Compound; Symmetry; Functional; Remark; Result
tetragonal Zr2IrNi3Si4; P-4m2; LDA; -; density of states within about 0.2 eV of the Fermi level 0.405 states/eV per atom
orthorhombic Cr5PtPdNi3; Amm2; PET-OMat-S (machine-learned potential); without LO-TO splitting; highest zone-center phonon frequency 281 cm⁻¹